orthorhombic NiVO$_4$ [#74] / r2SCAN+U / Néel transition temperature 17 K / mean-field ordering temperature 30 K / paramagnetic Curie temperature θ$_p$ -22 K / spin-wave bandwidth 16 meV / maximum spin wave speed c$_{max}$ 8.7 km s⁻¹ / slowest magnon speed 2.1 km s⁻¹
LiGe2MoO6 [C2/c] / r2SCAN+U / 4s-projected electron count per Ge site in the occupied bands 0.5 / Ge 4s-band center vs. VBM (occupied states) -8.62 eV / 4p-projected electron count per Ge site in the occupied bands 1.0 / Ge 4p-band center vs. VBM (occupied states) -5.53 eV / 4d-projected electron count per Mo site in the occupied bands 4.1 / Mo 4d-band center vs. VBM (occupied states) -2.53 eV
SrTaO2N [Cc] / r2SCAN shifted to the HSE06 gap / theoretical excess of the optical onset over the energy gap 0.19 eV / photon energy at which the direct absorption coefficient reaches 10 μm⁻¹ 3.33 eV / absorption coefficient at 589 nm from direct transitions 0.00 per μm / theoretical maximum power conversion efficiency of a 0.5 μm thick solar cell from direct absorption 12.5 %
Cu2Ag2AuZn2 [C2/m] / r²SCAN / average atomic basin volume of copper from Bader analysis 12.6 Å^3 / average atomic basin volume of silver from Bader analysis 16.4 Å^3 / average atomic basin volume of gold from Bader analysis 20.2 Å^3 / average atomic basin volume of zinc from Bader analysis 12.3 Å^3
rhombohedral Li$_2$PbTeO$_6$ [#146] / r²SCAN / ab-plane effective electron mass 0.55 mₑ / electron effective mass along the c axis 0.43 mₑ
monoclinic SrBiMn$_2$O$_6$ [#8] / r2SCAN+U / Fermi-level DOS projected onto Sr 4d orbitals (per eV per Sr atom) 0.003 / Fermi-level DOS projected onto Bi 6s orbitals (per eV per Bi atom) 0.004 / Fermi-level DOS projected onto Bi 6p orbitals (per eV per Bi atom) 0.004 / Fermi-level DOS projected onto Mn 3d orbitals (per eV per Mn atom) 0.29 / Fermi-level DOS projected onto O 2p orbitals (per eV per O atom) 0.069
triclinic C$_{13}$H$_{10}$CdFNO$_5$ [#2] / r2SCAN+rVV10 / first-neighbor distance r(Cd–O) 2.20 angstrom
hexagonal Ba$_2$Au$_2$BiAs [#187] / r2SCAN+rVV10 / total DOS at the Fermi energy calculated with SOC 0.10 per eV per atom